DFT results

When the aqueous cleavage of the Si-N bond of Si(NH2)2-NH in the ring Si(NH2)2NH(SiH2NH) (a cluster model of silicon nitride) by HF with H3O⁺ (3 further explicit waters, etchant at 1 mol/L, its parts already together, associative path) is calculated with ωB97M-V/SMD//B3LYP-D4 (remark: this method missed its lab check), the Gibbs free energy of the reactant complex relative to the separated reactants at 25 °C is -27.5 kJ mol⁻¹, the ΔG_TS1 referenced to the separate reactants (Si–F bond making and H transfer, T = 25 °C) is -14.8 kJ mol⁻¹, the Gibbs free energy at 25 °C of adduct intermediate Int1 referenced to the infinitely separated reactants is -64.9 kJ mol⁻¹, the Gibbs free energy change from the separated reactants to the second intermediate, an adduct, at 25 °C is -127.3 kJ mol⁻¹, the G_rel of the 3rd TS (Si-N bond-breaking step, T = 25 °C, zero at isolated reactants) is -124.6 kJ mol⁻¹ and the free energy of the product complex with respect to the isolated reactants at 25 °C is -237.5 kJ mol⁻¹.
When wurtzite AlN doped with Y (8.33% of all cation sites), with the dopants filling adjacent c-planes in sequence (Al44Y4N48 supercell, zero stress) is calculated with PBEsol, the ε_11^S (static, ⊥ c) is 9.11 and the static dielectric constant along c at fixed strain is 10.47.
We ran DD-PBE0 on r2SCAN+rVV10 geometries on germanium-alloyed rutile TiO2 containing 1 Ge in place of Ti per 8 formula units (pseudomorphic (001) layer, equibiaxial strain +2%, crystal symmetry P-1) (remark: not checked against measurements) and found that its calculated E_g is 3.22 eV.
When an O atom (neighbours In at 2.05 Å (which has 4 O), In at 2.12 Å (6 O), In at 2.20 Å (5 O); 2.12 Å from the defect) at an O vacancy (charge +2; the missing O was bonded to 4 In; nearest metals In at 2.2 Å, In at 2.5 Å, In at 2.9 Å, In at 3.0 Å and In at 3.6 Å) in amorphous In2O3 (a-In2O3) (convolved with a 1 eV broadening function, energies calibrated on the observed peak of ZnO) is calculated with r2SCAN with a full core hole (remark: such values missed their lab check; a learned potential made the glass), the E_onset (O K-edge, σ = 0.25 Mb) is 531.18 eV, the normalized first moment of the O K-edge XAS spectrum over 528–548 eV is 538.20 eV, the 1st peak energy in O K-XANES (of 3 peaks) is 532.8 eV, the O K-edge XAS peak position (peak 2 of 3) is 538.0 eV and the E_peak (O K-edge absorption, peak 3 of 3) is 546.6 eV.
When the gas-phase abstraction Ru(cymene)(tmm) + OH → Ru(cyclo[C(CH(CH3)2)CHCHC(CH2)CHCH])(tmm) + H2O (cymene: p-cymene, tmm: trimethylenemethane) is calculated with transition-state theory with Eckart tunneling on PBE0-D3(BJ)//ωB97X-D3(BJ) (remark: not checked against measurements; overstated, as the saddle lies below the reactants), the log10 of the high-pressure-limit rate constant (cm³ molecule⁻¹ s⁻¹) at 100 °C is -9.3, the log10 of the high-pressure-limit rate constant (cm³ molecule⁻¹ s⁻¹) at 200 °C is -9.5, the log10 of the high-pressure-limit rate constant (cm³ molecule⁻¹ s⁻¹) at 300 °C is -10.0 and the log10 of the high-pressure-limit rate constant (cm³ molecule⁻¹ s⁻¹) at 400 °C is -10.5.
When an O atom (bonded to 3 In and 1 Zn; 3.19 Å from the defect) at an O vacancy (charge 0; the missing O was bonded to 2 In and 2 Zn; nearest metals In at 2.0 Å, In at 2.2 Å, Zn at 2.6 Å, Zn at 3.1 Å and In at 3.7 Å) in amorphous indium gallium zinc oxide with an atomic ratio of In:Ga:Zn = 2:1:2 is calculated with HSE06 on r2SCAN geometries (remark: such values missed their lab check; a learned potential made the glass; it may ionize in a larger cell), the C_Q(¹⁷O) is -3.97 MHz.
We ran rev-vdW-DF2//r2SCAN+rVV10 on the reaction Cl* + H* → HCl(g) (recombinative desorption) with one atom from each of two neighbouring top atoms that aren't dimerised (SiH-Cl and SiH-H) on Ge(001)-(2×1) with its surface layer replaced by Si, otherwise H-covered (2.56 nm² slab cell) (remark: r2SCAN+rVV10 missed its lab check on barriers; a lower path may exist) and found that its forward reaction barrier, E_a,fwd is 1.94 eV and its backward barrier from the adsorbed products is 1.11 eV.
When the Sr–Sb pair (neutral atoms, isolated) (collision: head-on, energy: CM frame, electronic state: lowest found) is calculated with scalar-relativistic r2SCAN (remark: not checked against measurements), the distance of closest approach at 1 eV is 2.287 Å, the distance of closest approach at 3 eV is 2.120 Å, the distance of closest approach at 10 eV is 1.852 Å, the distance of closest approach at 30 eV is 1.558 Å, the distance of closest approach at 100 eV is 1.231 Å and the distance of closest approach at 300 eV is 0.948 Å.
We ran r2SCAN ΔSCF on r2SCAN+rVV10 geometries on a surface Al atom (bonded to F and 3 O; 1.6 Å below the adsorbate-free surface's top heavy atom) beside intact adsorbed H2O on amorphous Al2O3 surface with F at an areal density of 7.2 atoms/nm² (at a coverage of 0.90/nm²) (remark: its lab check passed, but had no case like this; one small patch, and a learned potential made the glass; the surface is metastable, as it has a lower form; a bond of the surface opens) and found that its ΔBE(Al 2p3/2) vs. the substrate peak is -0.12 eV, its Al 2p3/2 initial-state shift vs. the substrate line is -0.57 eV and its ΔBE_final(Al 2p3/2) vs. substrate peak is 0.45 eV.
When the gas-phase reaction CH3CCN(CH3)CH3 → CH3N(CH3)CCCH2 + H is calculated with optB88-vdW//PBE0-D3(BJ) (remark: not checked against measurements), the ΔH_rxn at 298 K is 342.2 kJ mol⁻¹.
We ran PBEsol ΔSCF on r2SCAN+rVV10 geometries on a surface Ni atom (bonded to 6 Al and 4 Ni, and to Cl of the adsorbate; 0.2 Å below the adsorbate-free surface's top heavy atom; one of 2 alike) beside reacted SiCl4 (split into Cl3Si (on Al and Ni) and Cl (on Al and Ni)) on bare NiAl(110) surface (at a coverage of 1.08/nm²) (remark: its lab check passed, but had no case like this; other products may be lower) and found that its Fermi-referenced Ni 2p3/2 XPS binding energy calibrated to a single measured peak is 852.45 eV and its ΔBE(Ni 2p3/2) vs. the substrate peak is -0.42 eV.
When A15 Mo3Si is calculated with RPBE, the percentage deviation of the relaxed volume from the rev-vdW-DF2 result is 2.2 %.
We ran DD-r2SCAN on a pair made of an O vacancy defect and a Sn atom occupying a Hf lattice site (v_O–Sn_Hf) in baddeleyite-type HfO2 (lowest formation energy configuration for each q) (remark: not checked against measurements) and found that its trace of the relaxation volume tensor for q = +2, E_F at the VBM is -1.1 Å^3, its relaxation volume in charge state +2 with the Fermi level at the conduction band minimum is 1.4 Å^3, its formation energy shift per percent of tensile biaxial (001) strain, q = +2, at E_F = E_V is 42 meV/% and its first derivative of the defect formation energy with respect to tensile strain, [100] uniaxial stress, q = +2, Fermi level pinned at the top of the valence band is 50 meV/%.
We ran B2GP-PLYP-D3(BJ)//ωB97X-D3(BJ) on the gas-phase dissociation nacnac → CH3NCCHC(CH3)NCH3 + CH3 (parent molecule: the neutral radical of the N,N'-dimethyl-2,4-pentanediiminato ligand) (remark: not checked against measurements; spin-contaminated) and found that its bond strength (BDE, 0 K) is 1.46 eV.
When a C atom (in C7H10HfN; bonded to H, 2 C and Hf; one of 5 alike) of the adsorbed product of the step O-Hf(C5H5)(NMe2)2* → O-Hf(C5H5)(NMeCH2)* + HNMe2 (earlier: HfCp(NMe2)3 binds at O-H and loses NMe2 as HNMe2) on α-cristobalite SiO2(101) with 4.9 Q³ silanols/nm² (at a coverage of 0.61/nm²) is calculated with HSE06 ΔSCF on r2SCAN+rVV10 geometries (remark: not checked against measurements; the product may have lower forms), the ΔE_B(C 1s) vs. C bonded to H, 2 C and Hf in HfCp(NMe2)3(g) is -0.02 eV.
We ran r2SCAN+rVV10 on one Nb atom on free-standing monolayer 1H-MoS2 with one S vacancy in the upper face (where it lands from above) (remark: this method missed its lab check) and found that its out-of-plane position relative to the sheet center plane is 1.99 Å.
When the gas-phase reaction AlMe2(iPr-amd) → AlMe2 + iPr-amd (iPr-amd: N,N'-diisopropylacetamidinato) is calculated with a collision-limit estimate on ωB97M-V//PBE0-D3(BJ) (remark: not checked against measurements), the log10 of an upper bound on the high-pressure rate constant in s⁻¹ at 200 °C is -36.7, the log10 of an upper bound on the high-pressure rate constant in s⁻¹ at 300 °C is -26.8 and the log10 of an upper bound on the high-pressure rate constant in s⁻¹ at 400 °C is -19.8.
When an In vacancy defect (v_In) in InP (spin magnetic moments of 1 and 0 μB in charge states -2 and -3, respectively) is calculated with HSE06 (remark: such energies were too low in their lab check), the optical ionization energy (vertical) for electron detrapping from charge -3 is 0.68 eV and the vertical emission energy for radiative hole capture at charge state -3 is 0.67 eV.
When Ta (Im-3m) (in compression along [110], other stresses relaxed) is calculated with r2SCAN, the transverse strain ε_⊥ orthogonal to [001] and the load under an applied compressive strain of 0.8% is 0.2 %, the transverse strain ε_⊥ orthogonal to [001] and the load under an applied compressive strain of 2% is 0.5 %, the transverse strain ε_⊥ orthogonal to [001] and the load under an applied compressive strain of 4% is 1.0 %, the transverse strain ε_⊥ orthogonal to [001] and the load under an applied compressive strain of 6% is 1.8 %, the transverse strain ε_⊥ orthogonal to [001] and the load under an applied compressive strain of 8% is 2.6 % and the transverse strain ε_⊥ orthogonal to [001] and the load under an applied compressive strain of 10% is 3.0 %.
When HCHO on Si-terminated RhSi(011) in the MnP structure, indexed with b < a < c is calculated with r2SCAN+rVV10//rev-vdW-DF2 (remark: the same calculation in rev-vdW-DF2 missed its lab check), the adsorption energy, with more negative values meaning stronger binding is -1.86 eV and the ΔE_form with CH4, H2O and H2 gases as the energy reference is 0.75 eV.
We ran r2SCAN+rVV10//rev-vdW-DF2 on the reaction CH3CO* + O* → CH2CO* + OH* on the Ir(211) surface (remark: not checked against measurements) and found that its ΔE_rxn (species adsorbed separately) is 0.32 eV.
When a C atom (in C5HF6O2; bonded to 3 F and C; one of 2 alike) of reacted hexafluoroacetylacetone (enol) (split into C5HF6O2 (on Mo) and H (on O)) on Mo(110), with half a layer of O in threefold hollows (2×1) (coverage 0.89 per nm²) is calculated with r2SCAN+rVV10 (remark: other products may be lower), the C-F bond length (min) is 1.34 Å, the longest C–F bond is 1.35 Å, the carbon–carbon bond length is 1.50 Å and the Δz above the uppermost heavy atom of the adsorbate-free surface is 2.5 Å.
When a cubic ZnO (110) slab model (rock salt, Fm-3m, 12 cation layers, no substrate) (zero adsorbate coverage) is calculated with r2SCAN+rVV10 (remark: not checked against measurements; the k-mesh can miss a band edge), the bulk-referenced electron affinity (average of the two surfaces) is 4.10 eV.
We ran r2SCAN+rVV10 on a C atom (bonded to 3 C) of intact adsorbed benzaldehyde on (111) face of TiN with a full O adlayer, one-third H-capped, occupying the positions of the missing next N layer (at a coverage of 1.08/nm²) (remark: an idealized termination; a bond of the surface opens) and found that its smallest bond length d(C–C) is 1.40 Å, its largest bond length d(C–C) is 1.46 Å and its Δz above the uppermost heavy atom of the adsorbate-free surface is 2.9 Å.